Calculated properties

GGA-PBEsol predicts that Ga3B4As7 in R3m has an arithmetic mean of the Voigt and Reuss shear moduli of 66.71 GPa, a Hill-averaged Young's modulus of 162.7 GPa, an elastic stiffness coefficient c$_{11}$ of 183.2 GPa, an elastic stiffness coefficient c$_{12}$ of 46.65 GPa and an elastic stiffness coefficient c$_{13}$ of 43.51 GPa.